Calculated properties

revPBE predicts that PtCd2Zn [P4/mmm] has a density of states within about 0.4 eV of the Fermi level of 0.346 states/eV per atom.
GGA-PBE predicts that a silicon substitutional on nitrogen in rock-salt InN (x_Si = 12.5%) (remark: doubtful) has a density of states within about 0.4 eV of the Fermi level of 0.272 states/eV per atom.
LDA gives Hf2SSeTe2 [P3m1] a density of states within about 0.4 eV of the Fermi level of 0.207 states/eV per atom.
GGA-PBE predicts that O substituting for N in theta-TaN [P-6m2] (1 in 18) has a density of states within about 0.4 eV of the Fermi level of 0.076 states/eV per atom.
GGA-PBEsol predicts that SrAgNiAs2 [I-4m2] (under +2% of biaxial strain in the (001) plane) has a density of states within about 0.4 eV of the Fermi level of 0.397 states/eV per atom.
vdW-DF-cx predicts that a zirconium substitutional on titanium in HfTi2N3 [I4/mmm] (x_Zr = 25%) has a density of states within about 0.4 eV of the Fermi level of 0.374 states/eV per atom.
RPBE predicts that CsCl-type TiCo (remark: doubtful) has a density of states within about 0.4 eV of the Fermi level of 1.341 states/eV per atom.
r²SCAN predicts that a neutral Ru vacancy in SrRuO3 [Cmcm] (30-atom cell) has a density of states within about 0.4 eV of the Fermi level of 0.650 states/eV per atom.
optB88-vdW gives Ge substituting for P in Al2NP [R-3m] (1 in 7) a density of states within about 0.4 eV of the Fermi level of 0.194 states/eV per atom.
GFN1-xTB (tight binding) predicts that LiTi2S4 [Fd-3m] has a density of states within about 0.4 eV of the Fermi level of 0.866 states/eV per atom.
rVV10 gives a neutral Pd vacancy in orthorhombic PdSe2 [Pbca] (24-atom cell) a density of states within about 0.4 eV of the Fermi level of 0.592 states/eV per atom.
GGA-PBEsol gives a neutral Y vacancy in YAl2 [Fd-3m] (24-atom cell) a density of states within about 0.4 eV of the Fermi level of 0.465 states/eV per atom.
GGA-PBE gives A15 Nb3Ge (remark: doubtful) a density of states within about 0.4 eV of the Fermi level of 1.056 states/eV per atom.
GGA-PBEsol predicts that Ta2W3Ge5Si5 [Cm] has a density of states within about 0.4 eV of the Fermi level of 0.246 states/eV per atom.
vdW-DF-cx predicts that Zr3TiN4 [R-3m] has a density of states within about 0.4 eV of the Fermi level of 0.351 states/eV per atom.
vdW-DF2 predicts that an antimony substitutional on germanium (site 2 of 5) in SnGe4 [I-4m2] (x_Sb = 12.5%) has a density of states within about 0.4 eV of the Fermi level of 0.241 states/eV per atom.